Calculated properties

Q: What does r²SCAN give for a neutral Hf vacancy (site 1 of 3) in Hf5ZrN5 (C2/m) (44-atom cell, from the pure elements)?
A: The E_form is 2.2 eV.

Q: What does PBEsol give for a neutral Ga-on-Te antisite in GaInZnSe3Te (#1) (35-atom cell, chemical potentials of the pure elements)?
A: The E_form is 2.1 eV.

Task: estimate the PBEsol result for a neutral vacant Ga site (site 1 of 2) in GaInAs2 (#25) (24-atom cell, chemical potentials of the pure elements) (remark: doubtful).
Answer: E_form 3.1 eV

Q: What does r²SCAN give for a neutral vacant S site (site 5 of 5) in ReMo3S5Se3 (#8) (24-atom cell, chemical potentials of the pure elements) (remark: doubtful: it includes the strain energy of another functional's geometry)?
A: The E_form is 3.1 eV.

Q: What does r²SCAN give for a neutral Mo-on-Nb antisite in Mo6Nb (#148) (35-atom cell, Nb-rich growth conditions)?
A: The E_form is 0.3 eV.

Task: estimate the PBEsol result for a neutral Cu interstitial in VInCaF6 (#149) (27-atom cell, chemical potentials of the pure elements).
Answer: E_form 2.3 eV

Task: estimate the PBEsol result for a neutral vacant Sb site in Bi2Pd4Hf3Sb2 (#42) (33-atom cell, chemical potentials of the pure elements).
Answer: E_form 4.3 eV

Q: What does r²SCAN give for a neutral V vacancy in VCu5Al2 (Pmmm) (32-atom cell, from the pure elements)?
A: The E_form is 0.9 eV.

Task: estimate the rVV10 result for a neutral vacant S site (next to 1 Ta and 2 Zr) in ZrTaS4 (#10) (24-atom cell, chemical potentials of the pure elements).
Answer: E_form 3.3 eV

Q: What does PET-OMAD-S (machine-learned potential) give for a neutral Se-on-P antisite (site 1 of 2) in La4SbP2Se (#10) (32-atom cell, chemical potentials of the pure elements)?
A: The E_form is -1.1 eV.

Q: What does r2SCAN+SOC give for a neutral Ti-on-Cu antisite in Ti2Ir2NiCuGa2 (P-4m2) (32-atom cell, from the pure elements)?
A: The E_form is -0.7 eV.

Q: What does mBEEF give for a neutral vacant In site (site 1 of 4) in In4P3Sb (#1) (32-atom cell, chemical potentials of the pure elements) (remark: doubtful: it includes the strain energy of another functional's geometry)?
A: The E_form is 2.5 eV.

Task: estimate the HSE06 result for a neutral vacant Ba site (site 2 of 2) in AuBa2Si (#160) (28-atom cell, chemical potentials of the pure elements) (remark: doubtful: it includes the strain energy of another functional's geometry).
Answer: E_form 2.1 eV

Q: What does r2SCAN+SOC give for a neutral Hg-on-Zn antisite (site 3 of 4) in Cd3HgZn4S8 (Pm) (32-atom cell, from the pure elements)?
A: The E_form is 1.3 eV.

Task: estimate the PBEsol result for a neutral vacant Ti site in Ti3HfC2 (#164) (36-atom cell, chemical potentials of the pure elements).
Answer: E_form 4.6 eV

Task: estimate the r²SCAN result for a neutral vacant S site (site 3 of 6) in VMo3S6Se2 (#156) (36-atom cell, chemical potentials of the pure elements) (remark: doubtful: it includes the strain energy of another functional's geometry).
Answer: E_form 3.1 eV

Q: What does PBEsol give for a neutral vacant Ta site (site 2 of 3) in Nb9Ta7 (#221) (32-atom cell, Nb-rich growth conditions)?
A: The E_form is 2.5 eV.

Task: estimate the HSE06 result for a neutral vacant Cd site (site 2 of 3) in Cd5Rb2As4 (#63) (44-atom cell, chemical potentials of the pure elements).
Answer: E_form 1.9 eV

Task: estimate the LDA result for a neutral F interstitial in K3NaP2O6F2 (P-3m1) (42-atom cell, from the pure elements) (remark: doubtful: it includes the strain energy of another functional's geometry).
Answer: E_form -0.7 eV

Q: What does PET-OMat-S (machine-learned potential) give for a neutral Hf-on-Pt antisite (next to 12 Pt) in HfPt7 (C2/m) (32-atom cell, Pt-rich)?
A: The E_form is 0.8 eV.

Q: What does r2SCAN+rVV10 give for a neutral Zn interstitial in Sr2CuZn2Sb3 (P63/mmc) (48-atom cell, from the pure elements)?
A: The E_form is 1.5 eV.

Q: What does r²SCAN give for a neutral Ir-on-Zn antisite in YIrZn4 (F-43m) (24-atom cell, from the pure elements)?
A: The E_form is 1.0 eV.

Q: What does SevenNet-l3i5 (machine-learned potential) give for a neutral Zr vacancy in ZrTi3C2 (P-3m1) (36-atom cell, from the pure elements)?
A: The E_form is 3.6 eV.

Q: What does N12 give for a neutral vacant Ba site in CuBaN (#131) (24-atom cell, chemical potentials of the pure elements)?
A: The E_form is 3.4 eV.

Task: estimate the PET-OMat-S (machine-learned potential) result for a neutral vacant Br site in a sheet of AgBrCl (36-atom cell, chemical potentials of the pure elements).
Answer: E_form 0.6 eV

Task: estimate the HSE06 result for a neutral vacant O site in Zr6NO (#148) (32-atom cell, chemical potentials of the pure elements) (remark: doubtful: it includes the strain energy of another functional's geometry).
Answer: E_form 5.9 eV

Q: What does r2SCAN+D3(BJ) give for a neutral As-on-In antisite (site 5 of 6) in In6GaP4As3 (Cm) (42-atom cell, from the pure elements) (remark: doubtful: it includes the strain energy of another functional's geometry)?
A: The E_form is 2.1 eV.

Task: estimate the r2SCAN+SOC result for a neutral H interstitial in Nb5SiAs2 (#15) (32-atom cell, chemical potentials of the pure elements) (remark: doubtful: it includes the strain energy of another functional's geometry).
Answer: E_form 0.1 eV

Task: estimate the MS1 result for a neutral Pb vacancy in La2PbI2 (P-3m1) (35-atom cell, from the pure elements) (remark: doubtful: it includes the strain energy of another functional's geometry).
Answer: E_form 2.6 eV

Q: What does AM05 give for a neutral Al interstitial in Ga3Al3PAs5 (P1) (24-atom cell, from the pure elements) (remark: doubtful: it includes the strain energy of another functional's geometry)?
A: The E_form is 2.3 eV.

Task: estimate the SCAN result for a neutral vacant Ti site (site 1 of 3) in Al8TaTi3 (#38) (36-atom cell, chemical potentials of the pure elements) (remark: doubtful: it includes the strain energy of another functional's geometry).
Answer: E_form 2.0 eV

Task: estimate the r2SCAN+SOC result for a neutral vacant Si site in WHfSi (#62) (24-atom cell, chemical potentials of the pure elements) (remark: doubtful: it includes the strain energy of another functional's geometry).
Answer: E_form 3.9 eV